DFT results

bare Rh(111), ordered monolayer of the thiol C6H5F9S (R-SH → RS* + ½ H2, R = 1H,1H,2H,2H-perfluorohexyl), 3.22 molecules per nm², 2 per cell by optB88-vdW on rev-vdW-DF2 geometries (remark: not checked against measurements) → SAM formation energy per molecule vs the unfunctionalized surface and gas-phase precursor (negative if exothermic) -2.63 eV
clean tungsten (110) surface, ordered monolayer of the thiol C7H8S (R-SH → RS* + ½ H2, R = benzyl), 2-molecule cell, 4.04 molecules/nm² by BEEF-vdW on rev-vdW-DF2 geometries (remark: not checked against measurements) → SAM formation energy per molecule vs the unfunctionalized surface and gas-phase precursor (negative if exothermic) -2.07 eV